{"compound": "monoclinic zirconium oxide", "space_group": "#14", "system": "nickel substitutional on zirconium (Ni_{Zr}), charge 0, spin 1, about C1 symmetry, nucleus: O with 3 Zr at 2.05 to 2.20 Å, 4.08 Å from the atom with the most spin", "method": "hybrid DFT (HSE06)", "remark": "a lower, rearranged state exists", "¹⁷O A_iso [MHz]": -4.59, "¹⁷O anisotropic hfi parameter (A∥ − a)/2 [MHz]": -3.66, "spin density integrated over the atom's Voronoi cell [electrons]": 0.039, "s-projected spin magnetization within the atom's PAW sphere [electrons]": 0.001, "net p-electron spin within the atom's projector augmented-wave sphere [electrons]": 0.036}
{"compound": "amorphous InGaZnO_x (In/Ga/Zn molar ratio 4/1/1)", "system": "In atom (bonded to 6 O; 3.51 Å from the defect) at an O vacancy holding one H (charge -1; as H on metal; the missing O was bonded to 3 In; nearest metals In at 2.0 Å, In at 2.1 Å, In at 2.3 Å, In at 3.1 Å and In at 3.3 Å)", "method": "DFT (r2SCAN)", "remark": "not checked against measurements; a learned potential made the glass; metals trap two of the electrons, and in HSE06 such forms are almost never as stable as charge +1; includes a lasting rearrangement of the glass; without the cell's charged background, about 0.2 eV higher per unit of positive charge; with the core hole its sign may differ", "initial-state In 1s binding energy relative to the average for indium in the defect-free film [eV]": 0.32, "initial-state In 1s core-level binding energy shift relative to the same atom in the defect-free structure [eV]": 0.00}
{"compound": "isolated Hf adatom at the A-type step (square microfacet) of Pd(111)", "method": "RPBE", "remark": "the adatom is metastable, as it's lower once it enters or rearranges the surface; the slab's magnetism may be an artefact", "step attachment energy at the ascending step edge, relative to the terrace (negative if bound to the step) [eV]": -1.300}
{"compound": "amorphous InGaZnO_x (In/Ga/Zn molar ratio 2/1/1)", "system": "O atom (neighbours Ga at 1.89 Å (which has 5 O), In at 2.14 Å (6 O), In at 2.18 Å (6 O), In at 2.48 Å (6 O)), undefected host, quenched structure no. 8, broadening width 1 eV, energies corrected to reproduce the experimental peak in ZnO", "method": "r²SCAN with half a core hole", "remark": "not checked against measurements; a learned potential made the glass", "O K-edge XAS peak cross-section (1st of 3 peaks) [Mb]": 0.92, "O K-edge absorption cross section at the 2nd of 3 peaks [Mb]": 1.01, "maximum cross-section of the 3rd of 3 peaks in the O K-edge absorption spectrum [Mb]": 1.03}
{"compound": "the reaction CH3OH* → CH3* + OH* on Ir(111) precovered with 7.8 CO per nm²", "system": "1.03 nm² cell", "method": "rev-vdW-DF2", "remark": "this method missed its lab check on clean surfaces' barriers; the layer rearranges into a higher form than its reference, and a lower one may exist; a lower path, on which other bonds change too, may exist", "E_TS − E_IS, with the adsorbed reactant as initial state [eV]": 2.19, "activation energy of the reverse reaction from the separately adsorbed products [eV]": 1.84, "E_TS relative to the gas-phase reactant [eV]": 1.78, "transition-state energy relative to that on the clean surface, both referenced to the gas phase [eV]": 0.34}
{"compound": "InAl3As4", "space_group": "#215", "system": "chromium substitutional on aluminum (Cr_{Al}), chemically ordered alloy", "method": "r²SCAN with HSE06 band edges", "remark": "this method missed its lab check", "highest thermodynamically stable charge state [e]": 1}
{"compound": "fluorinated rutile SnO2 (110) facet with 9.3 × 10¹⁴ F atoms/cm²", "system": "reaction Sn* + 4 F* + iPrOH(g) → Sn vacancy + SnF3(OiPr)(g) + HF(g) at a top Sn atom (originally bonded to 5 O and 1 F), 1.29 nm² surface cell", "method": "r²SCAN+rVV10", "remark": "this method missed its lab check on which materials etch; sensitive to the slab's thickness", "overall ΔE per removed atom [eV]": 6.06}
{"compound": "baddeleyite-type hafnium dioxide", "system": "strontium–silicon defect pair (Sr_{Hf}–Si_{Hf}), charge -2, atom: Si with 4 O at 1.62 to 1.71 Å, part of the defect", "method": "HSE06 ΔSCF on r²SCAN geometries", "remark": "such values missed their lab check; the frozen core may make Si's shifts 10 to 20% too large", "Si 2p core-level binding energy shift relative to substitutional Si on the Hf site in charge state 0 [eV]": -0.70}
{"compound": "reaction Ti(CH3)Cl3* → Ti(CH2)Cl3* + H* on Al-terminated γ-TiAl(110) precovered with 8.8 H per nm²", "system": "surface cell area 1.37 nm²", "method": "r²SCAN+rVV10//rev-vdW-DF2", "remark": "the same calculation in rev-vdW-DF2 missed its lab check on clean surfaces' barriers; the energy of spin polarization is rev-vdW-DF2's; the slab's lower magnetic state isn't used", "E_TS − E_IS, with the adsorbed reactant as initial state [eV]": 1.35}
{"compound": "F-43m ZnSe host with sodium incorporated at 3.12% of the zinc lattice positions (6.9×10²⁰ cm⁻³)", "system": "neutral dopants in a periodic supercell, undoped r2SCAN lattice parameters, without SOC", "method": "LAK on r²SCAN geometries", "remark": "the same calculation in HSE06 missed its lab check", "theoretical E_g(doped) − E_g(undoped), taken between host-like band edges [eV]": 0.023}
{"compound": "H at an interstitial site in amorphous Sn-Zn oxide (Sn:Zn = 2:1 at. ratio)", "system": "electron chemical potential at the CBM, ½H2 as the reservoir", "method": "HISS", "remark": "a learned potential made the glass; not checked against measurements; some of its traps are shallow in r2SCAN, and may ionise in a larger cell", "σ(E_f) over sites, q = -1 [eV]": 0.68}
{"compound": "α-aluminium oxide", "space_group": "#167", "system": "chlorine–carbon defect pair (Cl_{O}–C_{Al}), charge +1, spin 1/2, about C1 symmetry, nucleus: Cl with 3 Al at 2.13 to 2.27 Å and 1 C at 2.39 Å, part of the defect, 2.39 Å from the atom with the most spin", "method": "DD-PBE0 on HSE06 geometries", "remark": "the sign means little, as η is near 1", "³⁵Cl NQCC [MHz]": 11.1}